4H-SiC (P63mc), carbon–silicon divacancy (VC–VSi), 4H polytype, charge +1, spin 3/2, on the hexagonal site of C and the hexagonal site of Si, about C3v symmetry, nucleus: C with 4 Si at 1.88 to 1.89 Å, 2.91 Å from the atom with the most spin, mean of 3 alike by HSE06 (remark: a state with opposed spins is lower; not HSE06's ground state) -> ¹³C isotropic hyperfine parameter a_iso 5.50 MHz, axial component b of the carbon-13 hyperfine tensor (A∥ = a + 2b) 1.58 MHz, atomic spin population (Voronoi partitioning) 0.042 electrons, net s-electron spin within the atom's projector augmented-wave sphere 0.003 electrons, local p-channel spin population (PAW-sphere projection) 0.023 electrons
Si, As–C complex (As_{Si}–C_{i}), charge 0, spin 1/2, about Cs symmetry, nucleus: C with 2 Si at 1.85 to 1.86 Å and 1 As at 1.90 Å, part of the defect and with the most spin by r²SCAN on HSE06 geometries (remark: sensitive to the k-mesh; in a test radical the isotropic part was over 25% off the all-electron value) -> ¹³C isotropic hyperfine parameter a_iso 126 MHz, axial component b of the carbon-13 hyperfine tensor (A∥ = a + 2b) 55.7 MHz
diamond (C), interstitial C (C_{i}), charge -1, spin 1/2, about C2v symmetry, nucleus: C with 4 C at 1.52 to 1.55 Å, 2.45 Å from the atom with the most spin, mean of 2 alike by HSE06 -> ¹³C isotropic hyperfine parameter a_iso 15.7 MHz, axial component b of the carbon-13 hyperfine tensor (A∥ = a + 2b) 1.21 MHz, atomic spin population (Voronoi partitioning) 0.004 electrons, net s-electron spin within the atom's projector augmented-wave sphere 0.002 electrons, local p-channel spin population (PAW-sphere projection) 0.001 electrons
monoclinic HfO2 (P21/c), C on O's site, charge +1, spin 1/2, on the O site with 3 Hf at a mean 2.08 Å, about C1 symmetry, nucleus: C with 1 O at 1.46 Å and 2 Hf at 2.14 to 2.20 Å, part of the defect and with the most spin by r²SCAN on HSE06 geometries (remark: in a test radical the isotropic part was over 25% off the all-electron value) -> ¹³C isotropic hyperfine parameter a_iso 160 MHz, axial component b of the carbon-13 hyperfine tensor (A∥ = a + 2b) 66.5 MHz
alpha-quartz SiO2, As–C complex (AsSi–CO), charge 0, spin 1/2, about C1 symmetry, nucleus: C with 1 O at 1.35 Å, 1 Si at 1.85 Å and 1 As at 1.89 Å, part of the defect and with the most spin by DD-PBE0 on HSE06 geometries -> ¹³C isotropic hyperfine parameter a_iso 101 MHz, axial component b of the carbon-13 hyperfine tensor (A∥ = a + 2b) 68.7 MHz, atomic spin population (Voronoi partitioning) 0.749 electrons